Simulation summary

| Compound | Space group | System | Theory | Remark | Result |
|---|---|---|---|---|---|
| tetragonal U3Si | - | point defect Ge_Si, 25% Ge | LDA+SOC | - | electronic density of states near the Fermi level (within about 0.4 eV) 2.213 states/eV per atom |
| Na8Cu5O10 | Cm | neutral Cu vacancy (site 2 of 3), 46-atom cell | HISS | - | net spin magnetization integrated over the cell 3 Bohr magnetons; highest spin moment of any atom 0.720 Bohr magnetons |
| Fe2Pt3Ni4 | C2/m, no. 12 | - | HSE12 | doubtful: the cell isn't fully relaxed | calculated E_gap 0.00 eV |
| LaRhSn2 | Cmcm | (001) surface, 4.6 Å film | PBEsol | - | calculated E_gap 0.00 eV |
| MgPb3SnS5 | R3m | (11-20) surface, 4.0 Å film | SCAN | - | electron affinity 2.92 eV |
| TiHf2NbO8 | P1, no. 1 | neutral point defect V_O (site 4 of 4), 36-atom cell | HSE06 | - | electronic density of states near the Fermi level (within about 0.4 eV) 0.060 states/eV per atom; spin polarisation in the vicinity of the Fermi level 74.78 %; net spin magnetization integrated over the cell 3 Bohr magnetons; highest spin moment of any atom 0.679 Bohr magnetons |
| TiMo4 | R-3m, no. 166 | point defect Sc_Ti, 1 in 7 | HSE12s | - | electronic density of states near the Fermi level (within about 0.4 eV) 0.487 states/eV per atom |
| Ce6CoSn2 | P-62m, no. 189 | - | PBEsol | - | ρ_calc 8.554 g cm⁻³; average nearest-neighbor distance 2.966 angstrom; a-axis lattice constant 8.552 angstrom; unit cell dimension c 3.485 angstrom; mean nearest-neighbour (NN) distance of cerium for a coordination number of 2 2.940 angstrom |